r2SCAN+rVV10 predicts that the CsSbP$_2$S$_6$(0001) surface (space group P3, #143) (remark: may be polar) has a surface energy of 0.4 J/m².

Boltzmann equation in r2SCAN, with Hf's mass set to 48 predicts that Pt$_2$HfO$_6$ (space group P$\bar{3}$1m, #162) (temperature: 300, mass of: Hf, mass: 48.0) has a wave-like tunneling fraction of the lattice thermal conductivity at 300 K from the Boltzmann transport equation in r2SCAN with the mass of one element altered of 1.00 %, a relative weight of four-phonon processes in the scattering of heat-conducting phonons at 300 K after changing the mass of one atomic species (r2SCAN Boltzmann transport) of 2.0 %, a Λ$_{50}$ at 300 K (phonon BTE, r2SCAN, mass of one element changed) of 92.3 nm, a κ$_{ph}$,a (300 K, r2SCAN BTE, modified mass for one atomic species) of 42.85 W/m-K, a b-axis lattice thermal conductivity at 300 K (BTE, r2SCAN) with the atomic mass of one element changed of 42.85 W/m-K and a lattice thermal conductivity along the c axis at 300 K (BTE, r2SCAN, one element's mass modified) of 25.56 W/m-K.